{"compound": "δ-NbN(100)/ThGe(100)", "method": "r2SCAN+rVV10", "ideal work of separation [J/m²]": 1.81, "minimum atom–atom distance between film and substrate [Å]": 2.44, "Φ(NbN) − Φ(ThGe) [eV]": -0.534}
{"compound": "SrTiO₃(110)/GaSb(110) interface, coincidence cell 2", "method": "r2SCAN+rVV10 with HSE06 band edges", "valence band offset (SrTiO₃ relative to GaSb) [eV]": -2.64, "conduction band offset (SrTiO₃ relative to GaSb) [eV]": 0.0769}
{"compound": "RhGe/GaP(100) interface", "method": "r²SCAN", "interfacial energy [J/m²]": 0.924}
{"compound": "interface of CdTe with MgTe₀.₈₇₅Se₀.₁₂₅, (001) orientation, at the in-plane lattice constant of CdTe", "method": "HSE06+SOC", "conduction band offset (MgTe0.875Se0.125 relative to CdTe) [eV]": 0.861, "valence band offset (CdTe relative to MgTe0.875Se0.125) [eV]": 0.639, "calculated band gap Eg of CdTe [eV]": 1.27, "calculated band gap Eg of MgTe0.875Se0.125 [eV]": 2.77}
{"compound": "NiS(10-11) deposited on SrCO₃(100)", "method": "r2SCAN+rVV10 with HSE06 band edges", "remark": "this method failed a lab check: a barrier's change between two metals on one substrate", "n-type Schottky barrier height [eV]": 3.57, "p-type Schottky barrier height [eV]": 2.84}
{"compound": "I4/mcm Fe2B(101) on R-3m PtCoO2(01-12)", "method": "r2SCAN+rVV10", "ideal work of separation [J/m²]": 2.85, "minimum atom–atom distance between film and substrate [Å]": 1.48, "Φ(Fe₂B) − Φ(PtCoO₂) [eV]": -0.772}
{"compound": "BL LiOH", "method": "r2SCAN+rVV10", "remark": "this method failed a lab check: normal stiffness", "interfacial normal stiffness [GPa/nm]": 62.7}
{"compound": "WSe2 on ZrSe2", "method": "HSE06 with r2SCAN's spin-orbit shift", "calculated band gap Eg of ZrSe₂ [eV]": 1.08, "calculated band gap Eg of WSe₂ [eV]": 1.72}